Calculated properties

Crystal	Symmetry	System	Theory	Remark	Highest zone-center phonon frequency [cm-1]
SnTe	Pnma	-3% biaxial strain in the (100) plane	r2SCAN+rVV10	without LO-TO splitting	139
Al4SeS3	Cm	-	HSE06+D3(BJ)	without LO-TO splitting	508
BaSr3O4	Pm-3m	(001) in-plane biaxial strain of +1%	HSE06	without LO-TO splitting	309
TaPd2Ni	P4/mmm	-	PBEsol	without LO-TO splitting	225
Sc6Ga2O	Fm-3m	-	MACE-MPA-0 (machine-learned potential)	without LO-TO splitting	408
HfTa2Mo	P4/mmm	-	N12	without LO-TO splitting	218
PbCd2STe2	P3m1	-	PBEsol	without LO-TO splitting	236
BaFe2PAs	I4mm	uniaxial ε_[100] = +1.5%, ε_⊥ = 0	PBEsol	without LO-TO splitting	418
TiRh7	Fm-3m	(001) in-plane biaxial strain of +1%	PBEsol	without LO-TO splitting	260
Y3Rh2Ag	P4/mmm	(001) in-plane biaxial strain of +0.75%	PET-OMAD-S (machine-learned potential)	without LO-TO splitting	185
MgHg2Se3	P6_3mc	-	PET-MAD-S 1.6 (machine-learned potential)	without LO-TO splitting	299
TaW2B6	R-3m	-	HISS	without LO-TO splitting	936
SnNb2O6	C2/c	-	r2SCAN+D3(BJ)	without LO-TO splitting	899
InGaN2	R3m	-	PBEsol	without LO-TO splitting	682
BaMgAlSn2	I-4m2	-	LDA	without LO-TO splitting	248
HgPb3S3Se	Pmmm	-	PET-OMAD-S (machine-learned potential)	without LO-TO splitting	193
Ca2Cu2In	Immm	on the lattice of Ba2Cu2In	PBEsol	without LO-TO splitting	148
ScRhAu2	P4/mmm	-	PET-MAD-S 1.6 (machine-learned potential)	without LO-TO splitting	219
indium(III) phosphate	F-43m	-	B3LYP	without LO-TO splitting	1126
In4NPAs2	I-4	-	PBEsol	without LO-TO splitting	473
SrAg2SiS3Se	P1	-	r2SCAN	without LO-TO splitting	512
Ag2SiSe3	P2_1/c	-3.6% [010] uniaxial strain	HSE06	without LO-TO splitting	473
Rb2Cu2HfS4	C222	-1.5% [001] uniaxial strain	r2SCAN	without LO-TO splitting	387
cubic strontium chloride	-	(001) in-plane biaxial strain of -1.5%	PBEsol	without LO-TO splitting	192